Calculated properties

initially bare α-Al2O3(1-102), after adsorbing 0.8 HBr per nm², 1.22 nm² cell / r²SCAN+rVV10 (remark: from a provisional projection) / mean ICOHP for Br-Al pairs where the added Br binds to 1 Al: -5.51 eV / average Br–Al ICOBI of added Br atoms coordinated to 1 Al: 0.67